First-principles data

Zr$_2$NbSi$_2$ in No. 127
functional: DFT-PBEsol
ΔH$_f$: -0.9 eV/atom

Cd$_3$Hg$_2$S$_4$Te in No. 44, (100)-oriented surface, 8.5-Å-thick slab
functional: r²SCAN+D3(BJ)
ionization potential (IP): 5.6 eV

francium astatide in No. 221
functional: DFT-r2SCAN
harmonic mean of the directional hole effective masses: 0.925 m0

Zr$_2$TaFe in No. 99, (110)-oriented surface, 6.6-Å-thick slab
functional: DFT (LDA)
magnetization M: 0.0 μB per atom

InGa$_4$Sb$_5$ in No. 82, (100)-oriented surface, 19.6-Å-thick slab
functional: HISS+SOC
ionization potential (IP): 4.9 eV

Sr2Ag4ZnAl3 in P-4m2, neutral Al vacancy (5-fold site), 40-atom cell, from the pure elements
functional: PBEsol+D3(BJ)
remark: doubtful: it includes the strain energy of another functional's geometry
energy of formation: 1.2 eV

La$_4$AgZn$_3$ in No. 123, substitutional Zr on the La site (next to 4 Ag, 6 La and 4 Zn), sublattice concentration 1/16
functional: DFT-r2SCAN
substitution energy E$_{sub}$: 0.7 eV

YPd3Se4 in Pm-3n, neutral Se vacancy, 32-atom cell, from the pure elements
functional: PET-OMAD-S (machine-learned potential)
energy of formation: 2.6 eV

CaScTiPt$_2$ in No. 119, substitutional Ta on the Sc site, sublattice concentration 1/5
functional: PET-OMAD-S (machine-learned potential)
substitution energy E$_{sub}$: 1.1 eV

Y2NiZn7 in P-4m2, neutral Ni-on-Zn antisite (site 1 of 5), 30-atom cell, from the pure elements
functional: DFT-HSE06
remark: doubtful: it includes the strain energy of another functional's geometry
energy of formation: 0.0 eV

Ta$_2$Ni$_3$Ge in No. 194, (10$\bar{1}$0)-oriented surface, 8.4-Å-thick slab
functional: DFT-r2SCAN
E$_{surf}$: 2.8 J m⁻²

Sc$_5$BiTe$_4$ in No. 71, neutral N in an interstitial position, 30-atom supercell, elemental reference states
functional: DFT (LDA)
remark: doubtful: it includes the strain energy of another functional's geometry
energy of formation: -2.9 eV

Ga$_3$Al$_2$B$_3$P$_8$ in No. 16, substitutional Ge on the Ga site (site 2 of 2), sublattice concentration 1/6
functional: DFT-PBEsol
remark: doubtful
cell spin magnetic moment: 0.110 Bohr magnetons
maximum spin magnetic moment on a single atom: 0.011 Bohr magnetons

CaCu$_2$O$_3$ in No. 59, (100)-oriented surface, 4.1-Å-thick slab
functional: DFT-HSE06
remark: doubtful: this k-mesh is coarse for a metal
ionization potential (IP): 5.3 eV

SnSi in No. 4
functional: DFT-PBEsol
median photon energy of the optical transitions: 1.886 eV
mixing enthalpy (reference states: Si and Sn, both in space group P43212): 113.2 meV/atom

ZnInF$_5$ in No. 15, neutral F monovacancy (site 2 of 3), 28-atom supercell, elemental reference states
functional: DFT-HSE06
remark: doubtful: it includes the strain energy of another functional's geometry
energy of formation: 5.3 eV

Cu$_2$Al in No. 141, (001)-oriented surface, 16.7-Å-thick slab
functional: DFT-r2SCAN
density of states N(E) averaged over approximately E$_F$ ± 0.2 eV: 0.265 states/eV per atom

In$_3$Ga$_2$P$_2$Sb$_3$ in No. 8, neutral Sb on the In site (next to 4 Sb), 30 atoms per supercell
functional: vdW-DF3-opt1
calculated ε(lowest unoccupied) − ε(highest occupied): 0.000 eV

Rb$_2$AgTaS$_4$ in No. 70, (010)-oriented surface, 6.8-Å-thick slab
functional: DFT-r2SCAN
EA: 2.2 eV

KO$_3$I in No. 11, (010)-oriented surface, 9.6-Å-thick slab
functional: SCAN
ionization potential (IP): 6.7 eV

Y2GeMoO8 in I-4, La substituting for Y (site 2 of 2), 10% La
functional: DFT-HSE06
calculated largest energy gap near the Fermi level: 3.937 eV
calculated ε(lowest unoccupied) − ε(highest occupied): 3.937 eV

RuFeSi in Cmcm, (100) surface, 3.8 Å film
functional: DFT-PBEsol
spin polarization around the Fermi energy: 0.54 %
maximum spin magnetic moment on a single atom: 1.893 Bohr magnetons

copper(II) pyroarsenate in No. 15, substitutional Cl on the O site (site 1 of 4), sublattice concentration 1/28
functional: DFT-r2SCAN
remark: not the ground state
cell spin magnetic moment: 7 Bohr magnetons
maximum spin magnetic moment on a single atom: 0.662 Bohr magnetons

Cs$_2$Tl$_3$I$_4$Br in No. 12
functional: DFT-r2SCAN
harmonic mean of the directional hole effective masses: 0.893 m0
formation energy referenced to the C2/m phases of Cs$_2$Tl$_3$I$_5$ and Cs$_2$Tl$_3$Br$_5$: -1.264 meV/atom